DFT results

triclinic AgTlSnCl5F (P1) by DFT (LDA) (remark: doubtful: it includes the strain energy of another functional's geometry) => energy of mixing from AgTlSnF6 and AgTlSnCl6 in the P312 structure -17.50 meV/atom